Crystal  Case  Theory  Remark  log10 uptake-rate selectivity of NH-covered TaN over Si3N4 at 250 °C  log10 uptake-rate selectivity of NH-covered TaN over Si3N4 at 550 °C
θ-TaN(0001), with a full layer of NH in the places of the next N versus amorphous Si3N4 with 4.3 NH2 and 4.3 NH per nm²  initial uptake of MoF6 with no inhibitor, precursor at 10 Pa  transition-state theory on r2SCAN+rVV10 (no better than guessing on published processes)  this method missed its lab check on sticking probabilities; first steps on ideal surfaces, not a film's selectivity; one patch of a glass that a learned potential made; the slab has a lower form; this approach missed its lab check on selectivity; uptake on NH-covered TaN may be too high  0.2  -1.5